Simulation summary

With HSE06, we obtain for C on O's site in monazite-type BiPO4 in P21/c (site 4e at 0.35 0.6 0.04) (remark: further charges may be stable) a transition level ε(4+/0) measured from the VBM of 2.71 eV, a transition level ε(4+/0) measured down from the CBM of 2.62 eV, a transition level ε(0/2-) measured from the VBM of 2.84 eV and a transition level ε(0/2-) measured down from the CBM of 2.49 eV.
With r2SCAN with HSE06 band edges, we obtain for a N_O center in monoclinic InGa3O6 in #8 (Wyckoff position 2a (0.31, 0, 0.41)) (remark: The perfect crystal gains by a distortion that a defect or a carrier set off in another calculation, so it is probably unstable at 0 K, and these numbers are for the undistorted form) a FWHM at 300 K of the luminescence from electron capture by a centre of charge 0 of 0.62 eV.